Calculated properties

r2SCAN gives the (101̄0) surface of Ti₆Ga₂O (titanium gallium oxide) in P3̄m1 a γ_surf of 1.99 J/m².
r2SCAN gives the (211) surface of NaB₆ (sodium boride) in Pm3̄m a γ_surf of 1.65 J/m².
r2SCAN gives the (100) surface of Hf₅O₂ (hafnium oxide) in C2/c a γ_surf of 2.08 J/m².
r2SCAN+rVV10 predicts that the (110) surface of Zr4Zn2N in Fd-3m has a γ_surf of 2.19 J/m².